Calculated properties

[r2SCAN meta-GGA] ordered Sc0.4Ga0.6N (Pmn2_1): net magnetic moment μ = 0.00 μB per atom
[r2SCAN+rVV10] Ag4 As3 Zr1 (Pm): net magnetic moment μ = 0.00 μB per atom
[r2SCAN meta-GGA] ZrCoPd2 (Pm) (remark: the magnetic order is undecided): net magnetic moment μ = 0.34 μB per atom
[r2SCAN meta-GGA] FeSe (P42/mnm): net magnetic moment μ = 0.00 μB per atom